Calculated properties

Compound  Case  Method  Result
Pbcn-phase Hf0.5Zr0.5O2 with Sc and Mo substituting 12.5% and 6.25% of the cations, respectively  unstressed, disorder represented by a single Hf13Zr13Sc4Mo2O64 quasirandom cell  r2SCAN+rVV10  effective coordination number of Sc 5.7; mean bond length of Sc 2.101 Å; effective coordination number of Hf 5.7; mean bond length of Hf 2.074 Å; effective coordination number of Zr 5.7; mean bond length of Zr 2.091 Å
non-polar orthorhombic (Pbcn) ZrO2 with Sc on 6.25% of the cation sites and Cl on 3.12% of the anion sites  stress-free, one quasi-random Zr30Sc2O62Cl2 cell  r2SCAN+rVV10  effective coordination number of Sc 5.6; mean bond length of Sc 2.105 Å; effective coordination number of Zr 5.6; mean bond length of Zr 2.095 Å; effective coordination number of O 2.9; mean bond length of O 2.097 Å